First-principles data

additional aluminum atom in the amorphous HfSiO₄ matrix, charge +3, Fermi level at mid-gap, mean over cells' lowest sites by r²SCAN+rVV10 on r²SCAN geometries (remark: not checked against measurements; a learned potential made the glass) -> insertion energy relative to bulk Al -2.62 eV, solution energy with a gas-phase Al atom as reference -6.36 eV
fluorinated (0001)-oriented alpha-phase Al₂O₃, fluorine areal density 15.3×10¹⁴ cm⁻², reaction Al* + 3 F* + HBr(g) → Al vacancy + AlF2Br(g) + HF(g) at a top Al atom (originally bonded to 3 O and 3 F), 1.37 nm² cell by ωB97M-V//r²SCAN+rVV10 (remark: r2SCAN+rVV10 missed its lab check on which materials etch) -> net reaction energy per atom removed 4.88 eV
hexagonal Ru (elemental ruthenium) [P6₃/mmc], Ca solute atom at an Ru lattice site, coherent TB on (101̄1), by PBEsol on r²SCAN geometries (remark: not checked against measurements) -> ΔE_seg (smaller-volume site in the fault plane, negative = segregation favored) 0.168 eV, segregation energy at the lowest-energy site near the fault (negative = bound) -0.615 eV
an O vacancy in amorphous In-Ga-Zn oxide (In:Ga:Zn = 2:1:3), mean over samples by HSE06 (relaxed in HSE06) (remark: a learned potential made the glass; not checked against measurements) -> long-range Em from the lowest-energy site in the +2 charge state 1.42 eV
[MoO₃(C₂H₄NO₂)]⁻(aq), distorted trigonal bipyramidal, singlet, ligand bound by 1 O on N and 1 carbonyl O, protonated at amide N; ligand, in any protonation state: acetohydroxamate by ωB97M-V/SMD//B3LYP-D4 with no outer waters -> HOMO eigenvalue -9.217 eV, LUMO energy level (E_LUMO, potentially a diffuse state) 0.858 eV, gas-to-solution transfer energy (continuum solvent model) -340.7 kJ/mol, electric dipole moment with respect to the center of mass 15.19 D
gaseous dimanganese decacarbonyl (Mn2(CO)10), O atom (bonded to C; one of 10 alike), isolated molecule by r²SCAN+rVV10 -> interatomic distance between bonded O and C atoms 1.14 Å
gas-phase dissociative ionization e⁻ + Hf(EtCp)(NMe2)3 → Hf(NMe2)3⁺ + EtCp + 2 e⁻ by PBE0-D3(BJ)//ωB97X-D3(BJ) (remark: not checked against measurements) -> thermochemical reaction threshold ΔE(0 K) 9.42 eV
reaction [Ru(NH₃)₃(H₂O)₃]³⁺ ⇌ [Ru(NH₃)₃(OH)(H₂O)₂]²⁺ + H⁺ in aqueous solution by LC-ωPBE-D3(BJ)/SMD//B3LYP-D4 with no outer waters and a literature proton hydration energy (remark: the same calculation in ωB97M-V/SMD missed its lab check; the method's mean absolute error on like measurements is 4.1 log units) -> −log Ka at 25 °C -0.6